Simulation summary

| Formula | Space group | Method | Result |
|---|---|---|---|
| CoBiBa2O6 | I4/mmm | r2SCAN meta-GGA | atomic volume 14 Å³/atom |
| AlO(NO3) | P63 | r²SCAN+rVV10 | ρ 2.15 g/cm^3; ΔE vs. competing phases 71 meV per atom; crystal binding energy relative to isolated atoms 4.78 eV atom⁻¹ |